Hf₂CP (P3̄m1, no. 164) by DFT-PBE → elastic tensor component C13 105.0 GPa, elastic tensor component C33 333.4 GPa, elastic tensor component C44 65.51 GPa, ν_VRH 0.296, polycrystalline longitudinal sound velocity 5.171 km/s, isotropic aggregate VS 2.781 km/s
Al₂AgTi (P4/mmm, no. 123) by DFT-r2SCAN → elastic tensor component C13 89.53 GPa, elastic tensor component C33 167.6 GPa, elastic tensor component C44 82.42 GPa, isotropically averaged Drude plasma energy 4.533 eV, bare in-plane plasma frequency ωp,ab 4.156 eV, c-axis Drude plasma frequency 5.206 eV
Al₂ScN₃ (P3m1, no. 156) by DFT-PBEsol → elastic tensor component C13 92.47 GPa, elastic tensor component C33 372.3 GPa, elastic tensor component C44 28.33 GPa, ν_VRH 0.346, polycrystalline longitudinal sound velocity 8.784 km/s, isotropic aggregate VS 4.266 km/s
TaZrGe₂ (R3̄m, no. 166) by DFT-PBEsol → elastic tensor component C13 121.8 GPa, elastic tensor component C33 178.4 GPa, elastic tensor component C44 111.3 GPa, isotropically averaged Drude plasma energy 4.210 eV, bare in-plane plasma frequency ωp,ab 4.191 eV, c-axis Drude plasma frequency 4.249 eV
W₂TaMo (P4/mmm, no. 123) by DFT-PBE → elastic tensor component C13 170.3 GPa, elastic tensor component C33 451.7 GPa, elastic tensor component C44 107.7 GPa, ν_VRH 0.305, polycrystalline longitudinal sound velocity 5.103 km/s, isotropic aggregate VS 2.704 km/s
HfNbN (P3m1) by DFT-r2SCAN → elastic tensor component C13 122.8 GPa, elastic tensor component C33 437.4 GPa, elastic tensor component C44 114.8 GPa, isotropically averaged Drude plasma energy 2.813 eV, bare in-plane plasma frequency ωp,ab 2.615 eV, c-axis Drude plasma frequency 3.173 eV
TaRuCN (P3m1) by DFT-PBEsol → elastic tensor component C13 177.2 GPa, elastic tensor component C33 572.8 GPa, elastic tensor component C44 83.19 GPa, isotropically averaged Drude plasma energy 4.293 eV, bare in-plane plasma frequency ωp,ab 4.704 eV, c-axis Drude plasma frequency 3.323 eV
hexagonal tungsten mononitride (P6̄m2, no. 187) by DFT-PBEsol → elastic tensor component C13 285.0 GPa, elastic tensor component C33 756.1 GPa, elastic tensor component C44 126.9 GPa, ν_VRH 0.308, polycrystalline longitudinal sound velocity 6.317 km/s, isotropic aggregate VS 3.329 km/s